First-principles data

Crystal, Functional, Result, experiment
type-A epitaxial NiSi₂ on 2.5 × 10²⁰ cm⁻³ doped Si with 1/3 boron occupancy in plane 2, our DFT code (PBE), Schottky barrier to the conduction band 0.671 eV; interface separation work (W_sep) 2.20 J/m^2; depth of the Fermi energy within the bands of the slab itself 0.097 eV; log10 of the p-type specific contact resistance -9.19 Ω cm², -
Lu₃Si₅/Si (doping 3 × 10²⁰ cm⁻³), VASP (PBE), Schottky barrier to the conduction band -0.00183 eV; depth of the Fermi energy within the bands of the slab itself 0.0018 eV; log10 of ρc for the n-type contact -9.40 Ω cm²; log10 of the p-type specific contact resistance -8.39 Ω cm², -
Y₃Si₅/Si (doping 3 × 10²⁰ cm⁻³), VASP (PBE), Schottky barrier to the conduction band 0.0514 eV; depth of the Fermi energy within the bands of the slab itself 0.00 eV; log10 of ρc for the n-type contact -9.36 Ω cm², -
Pt-first type-A CoSi₂ contact to 3 × 10²⁰ cm⁻³ doped Si with 1/3 monolayer of P in atomic plane 2, our DFT code (LDA), Schottky barrier to the conduction band -0.0894 eV; interface separation work (W_sep) 2.63 J/m^2; depth of the Fermi energy within the bands of the slab itself 0.089 eV; log10 of the p-type specific contact resistance -8.42 Ω cm², -
Pt on 3-plane Si on GaP(110), our DFT code (PBE), Schottky barrier to the conduction band 1.52 eV; log10 of the mid-gap state density 13.61 per eV and cm²; interface separation work (W_sep) 2.12 J/m^2, -
Rh/1-layer AlP/GaP(110) stack, our DFT code (PBE), Schottky barrier to the conduction band 1.61 eV; log10 of the mid-gap state density 13.91 per eV and cm²; interface separation work (W_sep) 1.79 J/m^2; index of interface behaviour S 0.11, -
"Zr₃Si₅/Si (Sc first, Ga fraction 1/3 in plane 1, doping 3 × 10²⁰ cm⁻³)", PBEsol interface lineup with HSE06 bulk band edges including spin-orbit coupling, Schottky barrier to the conduction band 0.529 eV, -
Rh on 1-plane ZnSe on GaP(110), our DFT code (LDA), Schottky barrier to the conduction band 1.79 eV; log10 of the mid-gap state density 13.93 per eV and cm²; interface separation work (W_sep) 1.55 J/m^2, -
Pt/2-layer MgS/GaP(110) stack, our DFT code (r2SCAN), Schottky barrier to the conduction band 1.87 eV, -
Ag on 3-plane AlAs on Ge(110), our DFT code (PBE), Schottky barrier to the conduction band 0.903 eV; interface separation work (W_sep) 1.49 J/m^2; index of interface behaviour S 0.065, -
Ir/1-layer BeTe/GaP(110) stack, our DFT code (LDA), Schottky barrier to the conduction band 1.22 eV; interface separation work (W_sep) 2.04 J/m^2; index of interface behaviour S 0.29, -
La/1-layer ZnSe/InP(110) stack, our DFT code (PBE), Schottky barrier to the conduction band 0.660 eV; interface separation work (W_sep) 2.32 J/m^2, -
Zn/As/2-layer Si/GaP(110), our DFT code (r2SCAN), Schottky barrier to the conduction band 1.17 eV, -
La on 2-plane AlP on GaP(110), our DFT code (LDA), Schottky barrier to the conduction band 1.46 eV; log10 of the mid-gap state density 13.50 per eV and cm²; interface separation work (W_sep) 2.47 J/m^2, -
Au/3-layer ZnSe/GaP(110) stack, our DFT code (PBE), Schottky barrier to the conduction band 1.69 eV; log10 of the mid-gap state density 12.93 per eV and cm²; interface separation work (W_sep) 0.808 J/m^2, -
Si(110) with an overlayer of Ir, our DFT code (LDA), Schottky barrier to the conduction band 0.795 eV; interface separation work (W_sep) 6.91 J/m^2; index of interface behaviour S 0.097, "Ir on Si: Schottky barrier for electrons 0.77 eV (300 K, n-type, highest reported value)"